Calculated properties

crystal  space group  system  method  result
spinel ZnIn2O4  -  +1.2% axial strain in the [001] direction  PET-MAD-S 1.6 (machine-learned potential)  energy relative to the unstrained cell 0.698 meV/atom; uniaxial stress, positive in tension 1.524 GPa
TaSbO5  Pm, monoclinic  -  LDA  bulk modulus 189 GPa
Cu6S4SeTe  P3m1  -  PET-MAD-S 1.6 (machine-learned potential)  energy of formation -0.2 eV/atom
La2NiZnSb4  P-4m2  -2.4% biaxial strain in the (110) plane, other dimensions held  PBE  calculated band gap 0.0 eV